{"formula": "NbW3Mo2", "sg": "No. 123", "case": "hafnium-on-tungsten substitution (Hf_W) (next to 8 W), site fraction 1/12", "xc": "DFT-LDA", "remark": "doubtful: it includes the strain energy of another functional's geometry", "substitution energy E_sub [eV]": -0.16}
{"formula": "Cs3MnH5", "sg": "No. 140", "case": "rubidium-on-cesium substitution (Rb_Cs) (8-fold site), site fraction 1/12", "xc": "r²SCAN+rVV10", "substitution energy E_sub [eV]": 0.10}
{"formula": "ScInAl2N4", "sg": "No. 12", "case": "lead-on-aluminum substitution (Pb_Al), site fraction 1/8", "xc": "GGA-PBEsol", "remark": "doubtful", "substitution energy E_sub [eV]": 6.76}
{"formula": "Cd5OS4", "sg": "No. 119", "case": "phosphorus-on-sulfur substitution (P_S) (site 2 of 2), site fraction 1/12", "xc": "SOGGA", "remark": "doubtful: it includes the strain energy of another functional's geometry", "substitution energy E_sub [eV]": 2.48}
{"formula": "Mn3GeC", "sg": "No. 140", "case": "nitrogen-on-carbon substitution (N_C), site fraction 1/8", "xc": "HSE", "remark": "doubtful: it includes the strain energy of another functional's geometry", "substitution energy E_sub [eV]": -0.69}
{"formula": "HPbSeBr", "sg": "No. 12", "case": "sulfur-on-bromine substitution (S_Br), site fraction 1/6", "xc": "r²SCAN", "remark": "doubtful: it includes the strain energy of another functional's geometry", "substitution energy E_sub [eV]": 2.18}
{"formula": "Sr2PtZn7", "sg": "No. 21", "case": "nickel-on-zinc substitution (Ni_Zn) (site 4 of 5), site fraction 1/21", "xc": "r²SCAN", "remark": "doubtful", "substitution energy E_sub [eV]": 0.36}
{"formula": "Hf3Ti3Al2", "sg": "No. 47", "case": "tin-on-aluminum substitution (Sn_Al), site fraction 1/8", "xc": "HSE", "remark": "doubtful: it includes the strain energy of another functional's geometry", "substitution energy E_sub [eV]": -0.06}